DFT results

With DFT (PBEsol), we obtain for neutral antisite In on the Cu sublattice (InCu) (site 3 of 3) in ZrCu9In2 [R-3m] (calculated in a cell of 36 atoms) a density of states within about 0.4 eV of the Fermi energy of 0.409 states/eV per atom. Calculations on Ru replacing Al (RuAl) in B2 rhodium aluminide (3.12% Ru doping) with HSE06 hybrid DFT yield a density of states within about 0.4 eV of the Fermi energy of 0.213 states/eV per atom. With DFT (PBEsol), we obtain for Mo2As2P [Imm2] a density of states within about 0.4 eV of the Fermi energy of 0.269 states/eV per atom and an E_mix (ref. Mo2P3 and Mo2As3, both P-6m2) of 33.65 meV per atom. With HSE12, we obtain for neutral antisite Ca on the Au sublattice (CaAu) in CaAu2In [Fm-3m] (calculated in a cell of 32 atoms) a density of states within about 0.4 eV of the Fermi energy of 0.323 states/eV per atom. With DFT (PBEsol), we obtain for Ga replacing Zn (GaZn) in Nb3Zn [Pm-3n] (1-in-8 replacement) a density of states within about 0.4 eV of the Fermi energy of 1.248 states/eV per atom. Calculations on La3LuNi4Sn2 [Amm2] with r2SCAN meta-GGA yield a density of states within about 0.4 eV of the Fermi energy of 0.656 states/eV per atom and an E_mix (ref. La2Ni2Sn and Lu2Ni2Sn, both P4/mbm) of 13.68 meV per atom. Calculations on Zr replacing Y (ZrY) (18-fold site) in Y2Pd5Cu5 [Pmmm] (1-in-4 replacement) with optB88-vdW yield a density of states within about 0.4 eV of the Fermi energy of 0.391 states/eV per atom. With r2SCAN+rVV10, we obtain for vanadium replacing Cr in Cr4Ga [I4/m] (12.5% V doping) (remark: doubtful: the average over energy may be far from the value at the Fermi level itself, and can even change the other way) a density of states within about 0.4 eV of the Fermi energy of 0.677 states/eV per atom. With HSE06 hybrid DFT, we obtain for a neutral C interstitial in Fe3Co2Ni7 [Amm2] (24-atom cell) a density of states within about 0.4 eV of the Fermi energy of 0.224 states/eV per atom, a spin polarization ratio near the Fermi energy of -11.39 %, a total spin magnetic moment of the cell of 35.98 μB and a max. atomic spin moment ms of 3.435 μB. Calculations on LaTi2O6 [I-42m] with r2SCAN meta-GGA yield a density of states within about 0.4 eV of the Fermi energy of 0.499 states/eV per atom. With r2SCAN meta-GGA, we obtain for Lu replacing La (LuLa) in LaGa2Al2 [I4/mmm] (1-in-9 replacement) a density of states within about 0.4 eV of the Fermi energy of 0.419 states/eV per atom. With DFT (PBEsol), we obtain for a neutral C vacancy defect (VC) (site 2 of 3) in NbSi4C5 [I-4m2] (calculated in a cell of 50 atoms) (remark: doubtful: the cell isn't fully relaxed) a density of states within about 0.4 eV of the Fermi energy of 0.371 states/eV per atom. With HSE06 hybrid DFT, we obtain for V2MoMn [Pmma] a density of states within about 0.4 eV of the Fermi energy of 0.453 states/eV per atom. With r2SCAN meta-GGA, we obtain for neutral antisite Nb on the Hf sublattice (NbHf) (site 4 of 4) in Hf4NbCN4 [Cm] (calculated in a cell of 30 atoms) a density of states within about 0.4 eV of the Fermi energy of 0.294 states/eV per atom. With r2SCAN meta-GGA, we obtain for neutral antisite Mo on the Al sublattice (MoAl) in WMo2Al [Fm-3m] (calculated in a cell of 32 atoms) a density of states within about 0.4 eV of the Fermi energy of 0.827 states/eV per atom. With optB88-vdW, we obtain for Pd13In3 [Amm2] a density of states within about 0.4 eV of the Fermi energy of 0.825 states/eV per atom. Calculations on L12 VPd3 with DFT (PBEsol) (remark: not the ground state) yield a density of states within about 0.4 eV of the Fermi energy of 1.006 states/eV per atom, a spin polarization ratio near the Fermi energy of 73.45 % and a max. atomic spin moment ms of 1.271 μB. Calculations on Y3Sc3RhPb2 [P-62m] with r2SCAN+rVV10 (remark: doubtful: the average over energy may be far from the value at the Fermi level itself, and can even change the other way) yield a density of states within about 0.4 eV of the Fermi energy of 1.010 states/eV per atom. Calculations on Y2NiAl8 [P4/mmm] with optB88-vdW yield a density of states within about 0.4 eV of the Fermi energy of 0.313 states/eV per atom. Calculations on C replacing N (CN) in Zr3GaN [Cmcm] (1-in-6 replacement) with DFT (PBEsol) yield a density of states within about 0.4 eV of the Fermi energy of 0.620 states/eV per atom. With DFT (PBEsol), we obtain for Cu replacing Ni (CuNi) (site 6 of 6) in Co5Pt3Ni6 [P3m1] (5.56% Cu doping) a density of states within about 0.4 eV of the Fermi energy of 1.208 states/eV per atom, a spin polarization ratio near the Fermi energy of -64.13 %, a total spin magnetic moment of the cell of 39.46 μB and a max. atomic spin moment ms of 1.855 μB. With r2SCAN meta-GGA, we obtain for a neutral Zn vacancy defect (VZn) (site 2 of 2) in Pt12AgZn3 [P4/mmm] (calculated in a cell of 32 atoms) a density of states within about 0.4 eV of the Fermi energy of 0.750 states/eV per atom. Calculations on Sb substituting for Ta in TaSnS4 [P21/m] (1 in 4) with rVV10 yield a density of states within about 0.4 eV of the Fermi energy of 0.279 states/eV per atom. Calculations on a neutral Mo vacancy defect (VMo) in TaNbMoP3 [Cm] (calculated in a cell of 36 atoms) with r2SCAN+SOC yield a density of states within about 0.4 eV of the Fermi energy of 0.339 states/eV per atom. With r2SCAN-L, we obtain for As replacing Ge (AsGe) (5-fold site) in La3Pd4Ge4 [C2/m] (1-in-12 replacement) a density of states within about 0.4 eV of the Fermi energy of 0.638 states/eV per atom. With r2SCAN meta-GGA, we obtain for a neutral Mo vacancy defect (Va_{Mo}) (next to 1 V and 7 W) in VW5Mo6 [Immm] (calculated in a cell of 24 atoms) a density of states within about 0.4 eV of the Fermi energy of 0.526 states/eV per atom. Calculations on neutral antisite Sn on the Ag sublattice (SnAg) in LaAg2Sn2 [I4/mmm] (calculated in a cell of 25 atoms) with HISS yield a density of states within about 0.4 eV of the Fermi energy of 0.277 states/eV per atom. Calculations on a neutral Rh vacancy defect (VRh) in RhPtAl2 [Cmmm] (calculated in a cell of 32 atoms) with DFT (PBEsol) yield a density of states within about 0.4 eV of the Fermi energy of 0.327 states/eV per atom. With r2SCAN meta-GGA, we obtain for Ta2RuRhCo2Al2 [P-4m2] a density of states within about 0.4 eV of the Fermi energy of 0.328 states/eV per atom, a spin polarization ratio near the Fermi energy of 95.30 % and a max. atomic spin moment ms of 1.386 μB. With r2SCAN meta-GGA, we obtain for Ag replacing Cu (AgCu) in LiCu2Si [Fm-3m] (1-in-16 replacement) a density of states within about 0.4 eV of the Fermi energy of 0.210 states/eV per atom. With HSE06 hybrid DFT, we obtain for Co replacing Cr (CoCr) in chromium(III) nitride [I4/m] (1-in-12 replacement) (remark: doubtful: the cells may differ in a second way, such as a distortion that only some of them made, so their differences needn't come from the stated change) a density of states within about 0.4 eV of the Fermi energy of 0.310 states/eV per atom. Calculations on Sc6N5 [C2/m] with vdW-DF3-opt1 yield a density of states within about 0.4 eV of the Fermi energy of 0.239 states/eV per atom.